DFT results

## Na2YBiO4 [P2/m]
MACE-MPA-0 (machine-learned potential) results
bulk modulus K: 73 GPa

## Sr2Zn4Ga3Sn [P-4m2], -2.4% biaxial strain in the (110) plane
GGA-PBEsol results
average volume per atom: 20 A^3/atom